{"formula": "antipolar Pbca ZrO2 (001) slab in vacuum (4 cation layers)", "case": "10.1 x 5.3 x 5.1 Å reference cell for hkl, uncovered surfaces", "xc": "r²SCAN+rVV10", "remark": "not checked against measurements; it may have no barrier to the lower form; only metastable", "energy above the lowest structure found for this film [meV per cation]": 106}